formula  system  theory  shortest adsorbate–surface N–Ir distance [angstrom]
tBuNH2 adsorbed on bare Ir(111)  molecular adsorbate, areal density 0.98 nm⁻²  rev-vdW-DF2  2.19